| Crystal | Symmetry | Case | Functional | ΔEf [eV per atom] |
|---|---|---|---|---|
| CaCo | R-3m | - | r2SCAN+rVV10 | 0.1 |
| monoclinic ordered Ga0.25Al0.75N | #8 | - | DFT-r2SCAN | -1.4 |
| Cu2MgSiSe2S2 | #31 | random solid solution | DFT-r2SCAN | -0.7 |
| rhombohedral Ba2PtGa | #160 | - | r2SCAN+rVV10 | -0.7 |
| CdSe0.114S0.886 | #216 | random solid solution | r2SCAN+rVV10 | -0.8 |
| V2.25Mo0.75B2 | P4/mbm | random alloy | DFT-r2SCAN | -0.7 |
| Cd0.629Mg0.371Se | #216 | random solid solution | r2SCAN+rVV10 | -1.0 |
| Be0.25Zn0.75SiN2 | #33 | random solid solution | DFT-r2SCAN | -1.0 |
| YV0.75Fe0.25O3 | Pnma | random alloy | r2SCAN+U | -3.2 |
| rhombohedral Ca4Ag3Bi | #166 | - | DFT-r2SCAN | -0.5 |
| monoclinic TlUBr6 | #9 | - | r2SCAN+rVV10 | -1.3 |
| tetragonal NiSi3P4 | #121 | - | DFT-r2SCAN | -0.3 |
| tetragonal BiFeO3 | #99 | - | r2SCAN+U | -1.5 |
| Lu2Ru1.25Sn0.75O7 | Fd-3m | random alloy | DFT-r2SCAN | -2.6 |
| monoclinic Sr2Au | #12 | - | r2SCAN+rVV10 | -0.5 |
| Mg0.733Ca0.267CN2 | R-3m | random alloy | DFT-r2SCAN | -0.8 |